one-shot HSE06 on r²SCAN+rVV10 orbitals and geometries predicts that a substrate-free ZrO2 film 8 cation layers thick, cut parallel to the (-111) plane of the monoclinic P21/c crystal (surface oxygen replaced by fluorine (2 F per O), 4 O exchanged per side per 44 Å²) (remark: not checked against measurements; the k-mesh can miss a band edge) has an energy from the valence band maximum to the vacuum level (average of both surfaces) of 10.27 eV, a mean electron affinity of the two faces of 4.92 eV and a calculated bandgap energy (counting any surface states) of 5.35 eV.
r²SCAN+rVV10 gives a slab model of the orthorhombic Pca21 HfO2 (011) surface (free-standing, 8 cation layers) (polar axis along c, each face with 1 × (2 N substituted for 3 O) per 37 Å² surface cell) (remark: the same calculation in HSE06 missed its lab check; the k-mesh can miss a band edge) an IP (bulk VBM, P⁺ surface) of 5.82 eV and an ionization energy (IE) from the bulk VBM at the face with negative polarization charge of 6.98 eV.